Computed values

Formula	System	Functional	Eckart tunnelling factor κ at 100 °C for the highest TS	Eckart tunnelling factor κ at 200 °C for the highest TS	Eckart tunnelling factor κ at 300 °C for the highest TS	Eckart tunnelling factor κ at 400 °C for the highest TS
gas-phase abstraction Sc(acac)3 + H → Sc(CH3C(O)CHC(CH2)O)(acac)2 + H2	acac: acetylacetonate	ωB97M-V//ωB97X-D3(BJ)	4.7	2.5	1.9	1.6
gas-phase ligand exchange Rh(Me-amd)(CO)2 + Zn(C2H5)2 → Rh(C2H5)(CO)2 + Zn(Me-amd)(C2H5)	Me-amd: N,N'-dimethylacetamidinate	ωB97M-V//ωB97X-D3(BJ)	1	1	1	1